First-principles data

According to rev-vdW-DF2, Mo(CO)6(ads) on Mo(110) has a nearest-neighbor distance from adsorbate Mo to surface Mo of 2.73 Å, a minimum adsorbate–surface C–Mo distance of 2.02 Å, a minimum adsorbate–surface O–Mo distance of 2.11 Å, a d_max(Mo-C) within the adsorbate of 2.51 Å and a d_max(C-O) within the adsorbate of 1.37 Å.